With r²SCAN+rVV10, we obtain for Na3Ba2Th3F18 (Im-3m, #229) a density of 5.93 g/cm³, an energy above competing phases of 11 meV/atom and a cohesive energy of 5.69 eV/atom.

Calculations on PrPt4Tl (I4/mmm, #139) with r2SCAN yield a density of 15.11 g/cm³, an energy above competing phases of 276 meV/atom and a states at Fermi level of 0.39 per eV per atom.

Calculations on RaBa23Bi15O60(NO4) (R3m, #160) with r2SCAN yield a density of 6.61 g/cm³, an energy above competing phases of 110 meV/atom and a cohesive energy of 4.47 eV/atom.

With r2SCAN, we obtain for ThCu5 (F-43m, #216) a density of 10.17 g/cm³, a cohesive energy of 4.37 eV/atom and a states at Fermi level of 0.505 per eV per atom.

Calculations on La3ScO (Pm-3m) with r²SCAN+rVV10 yield a density of 5.97 g/cm³, an energy above competing phases of 55 meV/atom, a cohesive energy of 5.20 eV/atom and a states at Fermi level of 0.81 per eV per atom.

Calculations on ZnNiSnO4 (Imma, #74) with r²SCAN+U yield a density of 6.39 g/cm³ and an energy above competing phases of 7 meV/atom.

Calculations on Sc2Ta2W3Re2 (I4/mmm, #139) with r²SCAN+rVV10 yield a density of 14.56 g/cm³, an energy above competing phases of 45 meV/atom, a cohesive energy of 7.55 eV/atom and a states at Fermi level of 0.34 per eV per atom.

With r2SCAN, we obtain for NbZn2Al (P4/mmm, #123) a density of 6.93 g/cm³, an energy above competing phases of -26 meV/atom, a cohesive energy of 3.57 eV/atom and a states at Fermi level of 0.21 per eV per atom.

With r²SCAN+D4, we obtain for YAgThTe4 (P31m, #157) a density of 6.31 g/cm³.

Calculations on BaLa6Al2ThN6 (Amm2, #38) with r2SCAN yield a density of 6.61 g/cm³, an energy above competing phases of 83 meV/atom, a cohesive energy of 5.44 eV/atom and a states at Fermi level of 0.41 per eV per atom.

Calculations on AlNbSe2I5 (C2/m, #12) with rev-vdW-DF2 yield a density of 4.82 g/cm³ and an energy above competing phases of 15 meV/atom.

Calculations on Na3Li2Cu5O6F2 (P21/m, #11) with r2SCAN yield a density of 4.42 g/cm³, an energy above competing phases of 40 meV/atom, a cohesive energy of 3.98 eV/atom and a states at Fermi level of 0.14 per eV per atom.

Calculations on Ca3AlAs3 (Pnma, #62) with r²SCAN+rVV10 yield a density of 3.63 g/cm³, an energy above competing phases of -28 meV/atom and a cohesive energy of 4.07 eV/atom.

Calculations on Ca4Sc7HfZr4AsS23 (P1, #1) with r²SCAN+rVV10 yield a density of 3.26 g/cm³, an energy above competing phases of 23 meV/atom and a cohesive energy of 5.65 eV/atom.

With r2SCAN, we obtain for Zr24RuW7N48 (Cm, #8) a density of 7.09 g/cm³ and a cohesive energy of 6.70 eV/atom.

Calculations on CaB5O7F3 (Cmc21, #36) with r2SCAN yield a density of 2.65 g/cm³, an energy above competing phases of -21 meV/atom and a cohesive energy of 6.42 eV/atom.

With r2SCAN, we obtain for ordered RhIn0.8Al0.2 (P2/m, #10) a density of 10.48 g/cm³, an energy above competing phases of 29 meV/atom, a cohesive energy of 4.66 eV/atom and a states at Fermi level of 0.27 per eV per atom.

With r2SCAN, we obtain for BiZnO3 (R3, #146) a density of 8.44 g/cm³, an energy above competing phases of 116 meV/atom and a cohesive energy of 3.65 eV/atom.

With r2SCAN, we obtain for V27ON26 (P-6m2, #187) (nonmagnetic calculation) a density of 6.35 g/cm³, a cohesive energy of 6.07 eV/atom and a states at Fermi level of 0.098 per eV per atom.

Calculations on Ta36AuSi17C18 (P-6m2, #187) with r2SCAN yield a density of 12.42 g/cm³, an energy above competing phases of 108 meV/atom, a cohesive energy of 7.56 eV/atom and a states at Fermi level of 0.26 per eV per atom.

Calculations on ordered Cs0.5Na0.5Se (P63/mmc, #194) with r²SCAN+rVV10 yield a density of 3.71 g/cm³, an energy above competing phases of 79 meV/atom and a cohesive energy of 2.85 eV/atom.

With r²SCAN+rVV10, we obtain for PbTiO4 (C2/c, #15) a density of 7.76 g/cm³, an energy above competing phases of 61 meV/atom and a cohesive energy of 5.38 eV/atom.

Calculations on Ti2GeSi3 (Amm2) with r2SCAN yield a density of 4.77 g/cm³, an energy above competing phases of 49 meV/atom, a cohesive energy of 5.03 eV/atom and a states at Fermi level of 0.24 per eV per atom.

Calculations on BaReO3 (P63/mmc, #194) with r2SCAN yield a density of 9.08 g/cm³, an energy above competing phases of 45 meV/atom and a cohesive energy of 5.93 eV/atom.

Calculations on Ra2BaLaPd4 (Pmm2, #25) with r2SCAN yield a density of 7.72 g/cm³, an energy above competing phases of 71 meV/atom, a cohesive energy of 3.71 eV/atom and a states at Fermi level of 0.54 per eV per atom.

With r2SCAN, we obtain for BiInTeO6 (P312, #149) a density of 7.31 g/cm³, an energy above competing phases of 29 meV/atom and a cohesive energy of 4.06 eV/atom.

With r2SCAN, we obtain for Ni2ZnGa (Fm-3m, #225) a density of 8.94 g/cm³, an energy above competing phases of 3 meV/atom, a cohesive energy of 3.74 eV/atom and a states at Fermi level of 0.50 per eV per atom.

Calculations on PtSi (P63/mmc) with r2SCAN yield a density of 11.71 g/cm³, an energy above competing phases of 97 meV/atom, a cohesive energy of 5.77 eV/atom and a states at Fermi level of 0.31 per eV per atom. When PtSi (orthorhombic, Pnma) is measured, the density is 12.47 g/cm³.

With r2SCAN, we obtain for alpha-Al4SiC4 a density of 3.04 g/cm³, an energy above competing phases of 51 meV/atom and a cohesive energy of 5.69 eV/atom. In the lab, it shows a density of 3.03 g/cm³ (hexagonal).

Calculations on NaSnN (P63mc, #186) with r²SCAN+rVV10 yield a density of 5.01 g/cm³, an energy above competing phases of -18 meV/atom and a cohesive energy of 3.36 eV/atom.

With PBEsol, we obtain for Ni8CuZn2Si12P (F-43m) a density of 5.49 g/cm³, an energy above competing phases of 61 meV/atom and a states at Fermi level of 0.29 per eV per atom.

With r2SCAN, we obtain for BeAlF5 (Pnma) a density of 2.89 g/cm³, an energy above competing phases of 5 meV/atom and a cohesive energy of 5.39 eV/atom.